DFT results

Within ωB97M-V//r2SCAN+rVV10, the etch step (*O)3Si(OH) + HF(g) → (*O)3SiF + H2O(g) (HF replacing OH, with a neighbouring group of the surface as the proton's relay) on hydroxylated (101) surface of α-cristobalite SiO2 with 4.9 single silanol groups nm⁻² (lateral cell area of 1.63 nm²) (remark: not checked against measurements) is found to have an initial-state adsorption energy E_ads (negative values indicate binding) of -0.63 eV, a net reaction energy including product desorption, relative to the separated reactants of -0.23 eV, a most favorable ΔEr among the sites examined, with reactants and products both at infinite separation of -0.32 eV, an energy change from the separated reactants to the products as adsorbed, desorption not included of -0.48 eV and an energy change on desorption of the gaseous product of 0.25 eV.